Computed values

Q: What does HISS give for $\mathrm{Cu_{Te}}^{0}$ (next to 3 Ag, 2 Sn and 1 Te) in SnCuAgTe$_{3}$ in P2$_{1}$/m, monoclinic (cell size N$_{atoms}$ = 24) (remark: doubtful: the cells may differ in a second way, such as a distortion that only some of them made, so their differences needn't come from the stated change)?
A: The D(E) averaged from about 0.4 eV below to about 0.4 eV above E$_{F}$ is 0.332 states/eV per atom.